{"formula": "tetragonal MnFe₂Ni₉", "sg": "P4/mmm", "case": "+1% biaxial strain in (001), no Poisson relaxation", "xc": "MACE-MPA-0 (machine-learned potential)", "strain energy [meV atom⁻¹]": 3.026, "⟨σ_∥⟩ (tension positive) [GPa]": 4.191}
{"formula": "hcp ruthenium metal", "sg": "P6₃/mmc", "case": "under biaxial strain of -1.5% in the (101̄0) plane", "xc": "EAM (force field)", "strain energy [meV atom⁻¹]": 15.32, "⟨σ_∥⟩ (tension positive) [GPa]": -12.92}
{"formula": "cubic CsCdCl3", "sg": "Pm-3m", "case": "+3% biaxial strain in the (001) plane", "xc": "BLYP", "strain energy [meV atom⁻¹]": 8.027, "⟨σ_∥⟩ (tension positive) [GPa]": 1.243}
{"formula": "orthorhombic AgAlSeS", "sg": "I2₁2₁2₁", "case": "under biaxial strain of -1% in the (001) plane", "xc": "GGA-PBEsol", "strain energy [meV atom⁻¹]": 0.918, "⟨σ_∥⟩ (tension positive) [GPa]": -0.615}
{"formula": "monoclinic ordered GeSe₀.₇₅Te₀.₂₅", "sg": "Pm", "case": "under biaxial strain of -2% in the (001) plane", "xc": "rev-vdW-DF2", "strain energy [meV atom⁻¹]": 6.445, "⟨σ_∥⟩ (tension positive) [GPa]": -2.101}
{"formula": "Ba2YNbO6", "sg": "Fm-3m", "case": "+5.4% shear strain between [110] and [001]", "xc": "r²SCAN", "strain energy [meV atom⁻¹]": 7.936, "shear component of the stress tensor [GPa]": 3.850}
{"formula": "hexagonal MnBi (manganese bismuth)", "sg": "P6₃/mmc", "case": "under biaxial strain of -1.2% in the (0001) plane", "xc": "rVV10", "remark": "doubtful", "strain energy [meV atom⁻¹]": 1.885}
{"formula": "monoclinic Sn₂Si₄C₅Ge", "sg": "Cm", "case": "shear strain of +6.75% between the [010] and [100] directions", "xc": "PET-OMAD-S (machine-learned potential)", "strain energy [meV atom⁻¹]": 16.53, "shear component of the stress tensor [GPa]": 5.825}
{"formula": "tetragonal ordered Sn₀.₁Si₀.₄Ge₀.₅", "sg": "I4̄m2", "case": "under biaxial strain of -1.5% in the (001) plane", "xc": "PET-OMAD-S (machine-learned potential)", "strain energy [meV atom⁻¹]": 3.572, "⟨σ_∥⟩ (tension positive) [GPa]": -1.740}
{"formula": "hexagonal BN (boron nitride)", "sg": "P6₃/mmc", "case": "+1% biaxial strain in (0001), no Poisson relaxation", "xc": "rVV10", "strain energy [meV atom⁻¹]": 5.844, "⟨σ_∥⟩ (tension positive) [GPa]": 9.988}
{"formula": "monoclinic ordered Hf₀.₂₅Ti₀.₇₅O₂", "sg": "Cm", "case": "shear strain of +1.2% between the [001] and [010] directions", "xc": "PET-OMat-S (machine-learned potential)", "strain energy [meV atom⁻¹]": 0.296, "shear component of the stress tensor [GPa]": 0.606}
{"formula": "rhombohedral ordered Sn₀.₁Ge₀.₇Si₀.₂", "sg": "R3m", "case": "under biaxial strain of +2.25% in the (0001) plane", "xc": "PET-OMat-S (machine-learned potential)", "strain energy [meV atom⁻¹]": 9.809, "⟨σ_∥⟩ (tension positive) [GPa]": 2.753}
{"formula": "monoclinic ordered Si₀.₅Ge₂.₅N₄", "sg": "Pm", "case": "under biaxial strain of +0.75% in the (010) plane", "xc": "GGA-PBEsol", "strain energy [meV atom⁻¹]": 1.520, "⟨σ_∥⟩ (tension positive) [GPa]": 3.167}
{"formula": "tetragonal WO₃ (tungstic oxide)", "sg": "P4̄2₁m", "case": "uniaxial strain ∥ [110]: +1.5%", "xc": "MACE-MPA-0 (machine-learned potential)", "remark": "doubtful", "strain energy [meV atom⁻¹]": 1.409, "stress along the uniaxial loading direction (positive for tension) [GPa]": 1.966}
{"formula": "monoclinic NbTi₃O₈", "sg": "C2/m", "case": "under biaxial strain of +1.5% in the (001) plane", "xc": "PET-OMat-S (machine-learned potential)", "strain energy [meV atom⁻¹]": 4.322, "⟨σ_∥⟩ (tension positive) [GPa]": 4.178}
{"formula": "trigonal ordered Hg₀.₅Zn₀.₅Se₀.₅Te₀.₅", "sg": "P3m1", "case": "under biaxial strain of +3% in the (112̄0) plane", "xc": "GGA-PBEsol", "strain energy [meV atom⁻¹]": 12.79, "⟨σ_∥⟩ (tension positive) [GPa]": 2.461}
{"formula": "monoclinic Mg₃ZnCd₂S₃Se₃", "sg": "Cm", "case": "uniaxial strain ∥ [010]: +1.5%", "xc": "PET-MAD-S 1.6 (machine-learned potential)", "strain energy [meV atom⁻¹]": 0.923, "stress along the uniaxial loading direction (positive for tension) [GPa]": 0.802}
{"formula": "GaAlWO6", "sg": "P-421m", "case": "+1% biaxial strain in the (001) plane, other dimensions held", "xc": "SevenNet-0+D3(BJ) (machine-learned potential)", "strain energy [meV atom⁻¹]": 2.765, "⟨σ_∥⟩ (tension positive) [GPa]": 4.188}
{"formula": "rhombohedral ordered Ga₀.₂Al₀.₈As", "sg": "R3m", "case": "ε = +2.4% along [0001], all other strain components zero", "xc": "GGA-PBEsol", "strain energy [meV atom⁻¹]": 5.545, "stress along the uniaxial loading direction (positive for tension) [GPa]": 3.241}
{"formula": "hexagonal Rb₆AuCuO₂", "sg": "P6̄m2", "case": "+3.6% biaxial strain in (0001), no Poisson relaxation", "xc": "GGA-PBEsol", "strain energy [meV atom⁻¹]": 4.468, "⟨σ_∥⟩ (tension positive) [GPa]": 0.593}
{"formula": "rhombohedral ordered InP₀.₆As₀.₄", "sg": "R3m", "case": "+2.4% biaxial strain in (0001), no Poisson relaxation", "xc": "PET-OMat-S (machine-learned potential)", "strain energy [meV atom⁻¹]": 12.29, "⟨σ_∥⟩ (tension positive) [GPa]": 2.804}
{"formula": "Cs4SnS4", "sg": "P-43m", "case": "+1.5% uniaxial strain along [110], other dimensions held", "xc": "GGA-PBE", "strain energy [meV atom⁻¹]": 0.332, "stress along the uniaxial loading direction (positive for tension) [GPa]": 0.234}
{"formula": "BiSb", "sg": "R3m", "case": "+4.5% biaxial strain in the (11-20) plane, other dimensions held", "xc": "GGA-PBEsol", "strain energy [meV atom⁻¹]": 33.80, "⟨σ_∥⟩ (tension positive) [GPa]": 3.310}
{"formula": "TlInS3", "sg": "R3m", "case": "+2% biaxial strain in the (0001) plane", "xc": "MACE-MPA-0+D3(BJ) (machine-learned potential)", "strain energy [meV atom⁻¹]": 6.234, "⟨σ_∥⟩ (tension positive) [GPa]": 2.177}
{"formula": "CuPt-ordered GaP₀.₅As₀.₅", "case": "uniaxial strain ∥ [0001]: -1.5%", "xc": "GGA-PBE", "strain energy [meV atom⁻¹]": 2.252, "stress along the uniaxial loading direction (positive for tension) [GPa]": -2.066}
{"formula": "delafossite CuRhO2", "sg": "R-3m", "case": "+1.6% uniaxial strain along [1-100], other dimensions held", "xc": "r²SCAN", "strain energy [meV atom⁻¹]": 1.915, "stress along the uniaxial loading direction (positive for tension) [GPa]": 3.714}
{"formula": "monoclinic Ge₂Si", "sg": "C2/m", "case": "under biaxial strain of +0.5% in the (001) plane", "xc": "PET-MAD-S 1.6 (machine-learned potential)", "strain energy [meV atom⁻¹]": 0.439, "⟨σ_∥⟩ (tension positive) [GPa]": 0.659}
{"formula": "rhombohedral Ni₃CuAl₄", "sg": "R3̄m", "case": "+2% biaxial strain in (0001), no Poisson relaxation", "xc": "EAM (force field)", "strain energy [meV atom⁻¹]": 5.367, "⟨σ_∥⟩ (tension positive) [GPa]": 2.998}
{"formula": "rhombohedral ordered Ge₀.₂₅Si₀.₇₅", "sg": "R3m", "case": "+2% biaxial strain in (0001), no Poisson relaxation", "xc": "Tersoff (force field)", "strain energy [meV atom⁻¹]": 11.36, "⟨σ_∥⟩ (tension positive) [GPa]": 4.226}
{"formula": "rutile-type zirconium oxide", "sg": "P4₂/mnm", "case": "under biaxial strain of +2.4% in the (100) plane", "xc": "PET-OMat-S+D3(BJ) (machine-learned potential)", "strain energy [meV atom⁻¹]": 12.26, "⟨σ_∥⟩ (tension positive) [GPa]": 6.364}
{"formula": "rhombohedral ordered Hg₀.₅Zn₀.₅Se", "sg": "R3m", "case": "under biaxial strain of -2% in the (0001) plane", "xc": "GGA-PBEsol", "strain energy [meV atom⁻¹]": 6.489, "⟨σ_∥⟩ (tension positive) [GPa]": -1.898}
{"formula": "P-gold monobromide", "case": "uniaxial strain ∥ [100]: +1%", "xc": "LDA", "strain energy [meV atom⁻¹]": -0.144, "stress along the uniaxial loading direction (positive for tension) [GPa]": -0.154}